Task: estimate the r2SCAN+rVV10 result for a surface Cu atom (bonded to 9 Cu, and to Ge of the adsorbate; level with the adsorbate-free surface's top heavy atom; one of 2 alike) beside reacted GeH4 (split into GeH3 (on Cu) and H (on Cu)) on uncovered (111) face of copper (coverage 1.14 per nm²) (remark: other products may be lower).
Answer: shortest Cu–Cu bond length 2.48 Å, largest bonded Cu–Cu distance 2.57 Å and r(Cu_surf–Ge_ads) 2.56 Å